Formula	Space group	Functional	V/N [Å^3/atom]
monoclinic CdZn₂STe₂	Cm	DFT (LDA)	26.0